First-principles data

Mo monomer at an A step (square microfacet) on Ag(111)
functional: transition-state theory on r²SCAN+rVV10
remark: this method missed its lab check on barriers; the adatom is metastable, as it's lower once it enters or rearranges the surface; only a scale, as the barrier is under 3 kT
k$_{terrace}$ per path for hopping (T = 25 °C): 1.7e+11 s⁻¹
k$_{terrace}$ per path for hopping (T = 100 °C): 2.5e+11 s⁻¹
k$_{terrace}$ per path for hopping (T = 250 °C): 3.8e+11 s⁻¹
k$_{terrace}$ per path for hopping (T = 400 °C): 4.9e+11 s⁻¹

single Cu adatom at a triangular-microfacet step edge (B step) on the (0001) face of Os
functional: transition-state theory on PBEsol with r²SCAN+rVV10's prefactor
remark: the same calculation in r2SCAN+rVV10 missed its lab check on barriers; only a scale, as the barrier is under 3 kT
k$_{terrace}$ per path for hopping (T = 400 °C): 1.2e+11 s⁻¹

single Ti adatom at a triangular-microfacet step edge (B step) on the (111) face of Au
functional: transition-state theory on PBEsol with r²SCAN+rVV10's prefactor
remark: the same calculation in r2SCAN+rVV10 missed its lab check on barriers; the adatom is metastable, as it's lower once it enters or rearranges the surface
k$_{terrace}$ per path for hopping (T = 25 °C): 2.6e+10 s⁻¹
k$_{terrace}$ per path for hopping (T = 100 °C): 6.8e+10 s⁻¹